MgHf2TiN4 (P4/mmm), (100) surface by DFT-r2SCAN -> γ_surf 1.5 J/m^2
monoclinic Pd2GaSi (No. 4), (101) surface by DFT-r2SCAN -> γ_surf 0.9 J/m^2
cubic ordered GaSb0.75As0.25 (No. 215), (310) surface by r2SCAN+rVV10 -> γ_surf 0.8 J/m^2
cubic PaCo2Ga (No. 225), (210) surface by DFT-r2SCAN (remark: perhaps lowered by a distortion) -> γ_surf 1.4 J/m^2
B20 PtAl (P213), (210) surface by DFT-r2SCAN -> γ_surf 1.8 J/m^2
hexagonal Y3CuSiSe7 (No. 173), (10-10) surface by DFT-r2SCAN -> γ_surf 0.6 J/m^2
Ag8PbMg16CdGa6S32 (P1), (1-10) surface by DFT-r2SCAN -> γ_surf 0.5 J/m^2
orthorhombic K3Co5O10 (No. 20), (110) surface by r2SCAN+U+rVV10 -> γ_surf 1.4 J/m^2
monoclinic K2HgB3CN2 (No. 5), (001) surface by r2SCAN+rVV10 -> γ_surf 0.3 J/m^2
YPd2Si (Pnma), (111) surface by DFT-r2SCAN -> γ_surf 1.5 J/m^2
RhSi (Pnma), (011) surface by DFT-r2SCAN -> γ_surf 1.6 J/m^2
Pt14CuGe (P2/m), (001) surface by DFT-r2SCAN -> γ_surf 1.5 J/m^2
Lu2CuAl3 (R-3m), (01-15) surface by DFT-r2SCAN -> γ_surf 1.6 J/m^2
rhombohedral ScTaMnCo3 (No. 160), (11-20) surface by DFT-r2SCAN -> γ_surf 2.4 J/m^2
cubic Ag3VTe4 (No. 215), (111) surface by DFT-r2SCAN (remark: may be polar) -> γ_surf 0.3 J/m^2
rhombohedral La2Ni2S (No. 166), (0001) surface by DFT-r2SCAN -> γ_surf 1.1 J/m^2
rhombohedral YBiW2N6 (No. 146), (2-1-13) surface by DFT-r2SCAN -> γ_surf 1.2 J/m^2
rhombohedral Pd4Pb (No. 166), (0001) surface by DFT-r2SCAN -> γ_surf 1.0 J/m^2
VMnCo3Si (R3m), (01-15) surface by DFT-r2SCAN -> γ_surf 2.3 J/m^2
orthorhombic SmRu2Si2 (No. 62), (001) surface by DFT-r2SCAN -> γ_surf 1.6 J/m^2
orthorhombic Fe3Al2Si4 (No. 63), (113) surface, no spin by DFT-r2SCAN -> γ_surf 1.9 J/m^2
GeSi3C4 (P63mc), (11-20) surface by r2SCAN+rVV10 -> γ_surf 3.1 J/m^2
rhombohedral AlSi2AsTe6 (No. 146), (0001) surface by DFT-r2SCAN -> γ_surf 0.0 J/m^2
cubic ZrTaOs2 (No. 225), (110) surface by DFT-r2SCAN -> γ_surf 1.9 J/m^2
TiSn7O16 (Immm), (110) surface by DFT-r2SCAN -> γ_surf 1.4 J/m^2
monoclinic Mg8Cd16Zn7PdO32 (No. 12), (100) surface by DFT-r2SCAN -> γ_surf 1.6 J/m^2
orthorhombic V5B6 (No. 51), (113) surface by DFT-r2SCAN -> γ_surf 3.2 J/m^2
rhombohedral Th4Ge3Bi (No. 166), (01-15) surface by r2SCAN+rVV10 -> γ_surf 1.3 J/m^2
cubic CsGaF3 (No. 225), (111) surface, another cut by r2SCAN+rVV10 (remark: perhaps lowered by a distortion) -> γ_surf 0.6 J/m^2
monoclinic BiTeSe4 (No. 10), (11-2) surface by optB86b-vdW (remark: perhaps lowered by a distortion) -> γ_surf 0.3 J/m^2
Cs3CaSn2Br9 (Pnma), (011) surface, another cut by r2SCAN+rVV10 (remark: perhaps lowered by a distortion) -> γ_surf 0.3 J/m^2
tetragonal Tl2CN2 (No. 139), (001) surface by r2SCAN+rVV10 (remark: perhaps lowered by a distortion) -> γ_surf 0.6 J/m^2